Computed values

compound  system  method  Cu-O distance (breaking bond) [Å]  Cu-O Mayer bond order (breaking bond)  Zn-C distance (breaking bond) [Å]  Zn-C Mayer bond order (breaking bond)  Cu-C distance (forming bond) [Å]  Cu-C Mayer bond order (forming bond)
transition state of the gas-phase ligand exchange Cu(P(CH3)3)(acac) + Zn(C2H5)2 → Cu(P(CH3)3)(C2H5) + Zn(C2H5)(acac)  singlet path; acac: acetylacetonate  ωB97X-D3(BJ)  1.91  0.43  2.04  0.82  2.68  0.11